We ran ωB97X-D3(BJ) on gaseous BCl3(NMe3)⁺ (doublet, in loosely held pieces, cation of: trichloro(trimethylamine)boron) and found that its Hirshfeld charge q(B) is 0.17 e, its algebraically smallest Hirshfeld charge of an individual chlorine atom is -0.05 e, its highest net charge on an individual chlorine atom from Hirshfeld population analysis is 0.01 e, its Hirshfeld spin population ρ$_{spin}$(B) is 0.00 and its Hirshfeld spin density on each chlorine atom is 0.00.

When vacant O site near the junction of GeO$_2$ with the (001) surface of Ge (2.1 Å into the amorphous GeO2 from interface 1, total charge 0, reaction: Ge-Ge + H2 → Ge-H + H-Ge) is calculated with r²SCAN+rVV10 (remark: one path at one site in one model; may include a change elsewhere in the stack; not checked against measurements), the energy barrier from the initial state to the transition state is 2.53 eV, the back-reaction barrier, E$_b$,rev is 1.97 eV and the ΔE = E$_{final}$ − E$_{initial}$ is 0.56 eV.